Calculated properties

When gaseous i-C3F7OCH3 (name: heptafluoroisopropyl methyl ether) is calculated with G0W0@ωB97X-D3(BJ)//ωB97X-D3(BJ), the binding energy of occupied level 7, counted from the highest, with levels of like energy grouped is 16.0 eV, the binding energy of occupied level 8, counted from the highest, with levels of like energy grouped is 16.5 eV, the binding energy of occupied level 9, counted from the highest, with levels of like energy grouped is 16.8 eV, the binding energy of occupied level 10, counted from the highest, with levels of like energy grouped is 17.3 eV, the binding energy of occupied level 11, counted from the highest, with levels of like energy grouped is 17.3 eV and the binding energy of occupied level 12, counted from the highest, with levels of like energy grouped is 17.7 eV.

When decomposition of SiH3Cl* to SiH3* + Cl* on Ru/Si-terminated RuSi(110) in the CsCl structure type, preloaded with 14.4 Si/nm² (0.97 nm² surface supercell) is calculated with harmonic transition-state theory on r2SCAN+rVV10//rev-vdW-DF2 (remark: the same calculation in rev-vdW-DF2 missed its lab check on clean surfaces' barriers), the lg(k_fwd/s⁻¹) at 200 °C is 2.1, the lg(k_fwd/s⁻¹) at 300 °C is 3.8, the lg(k_fwd/s⁻¹) at 400 °C is 5.0 and the log10 of the reactive uptake coefficient per gas-surface collision at T = 300 °C is -8.7.

When an O atom (of a hydroxyl; neighbours Ga at 1.87 Å (which has 4 O), Ga at 1.90 Å (4 O); H at 1.000 Å; 1.0 Å from the defect) at interstitial H (charge +1; as a hydroxyl; nearest metals Ga at 2.5 Å, Ga at 2.5 Å, Zn at 2.6 Å, In at 2.9 Å and In at 3.2 Å) in a-InGaZnO4 at a low density of 4.75 g/cm³ (smeared by 1 eV, energy axis anchored to the peak position measured for ZnO) is calculated with r2SCAN with a full core hole (remark: such values missed their lab check; a learned potential made the glass; the structure isn't a minimum in HSE06), the E_onset (O K-edge, σ = 0.25 Mb) is 534.17 eV, the O K-edge XAS intensity-weighted average energy (IWAE, 528–548 eV) is 539.72 eV and the O K-edge absorption peak energy (single peak) is 539.0 eV.

When MoCl5(ads) → MoCl4(ads) + Cl(ads) on MoSi2(112) (tetragonal, Si termination, I precoverage 5.6 nm⁻²) (1.24 nm² surface supercell) is calculated with r2SCAN+rVV10//rev-vdW-DF2 (remark: the same calculation in rev-vdW-DF2 missed its lab check on clean surfaces' barriers; the surface itself rearranges; the layer rearranges into a higher form than its reference, and a lower one may exist; the search may have missed a lower arrangement of the layer; it binds differently on the clean surface), the coverage-induced shift of the transition-state energy from its clean-surface value, both relative to the gas phase is 2.59 eV.